Simulation summary

compound  space group  system  functional  result
ordered YP₀.₇₅Sb₀.₂₅  Cmmm, #65  on the lattice of Y4As3Sb  OFR2  density of states within about 0.2 eV of the Fermi energy 0.099 states/eV per atom
In₂Na₄PSb  Amm2, #38  -  LDA  density of states within about 0.2 eV of the Fermi energy 0.504 states/eV per atom
Sn₂Pd₂Ba  C2/m, #12  +2.4% uniaxial strain along [100]  LDA  density of states within about 0.2 eV of the Fermi energy 0.551 states/eV per atom
ZnLa  Pm3̄m, #221  -  AM05  density of states within about 0.2 eV of the Fermi energy 1.019 states/eV per atom; Fermi velocity averaged over the Fermi surface 4.210 10⁵ m/s